DFT results

the reaction of two HF with H2FSi-OSiF3 by OrbMol (a learned potential, on PBE0 structures) → barrier 0.169 eV, reaction energy -0.202 eV